According to HSE06, C20H20N6O8Zn (P-1, #2) has a calculated minimum direct band gap of 3.88 eV and a calculated fundamental gap including spin–orbit effects of 3.85 eV.
At the HSE06 level, Li3DyP2 (P-3m1, #164) (remark: 4f levels left out) shows a calculated minimum direct band gap of 1.76 eV.
At the r²SCAN+U level, FrPuF6 (R-3, #148) shows a calculated minimum direct band gap of 2.37 eV and a calculated fundamental gap including spin–orbit effects of 2.26 eV.
According to HSE06, AlOF (Pmmn, #59) has a calculated minimum direct band gap of 7.72 eV and a calculated fundamental gap including spin–orbit effects of 7.72 eV.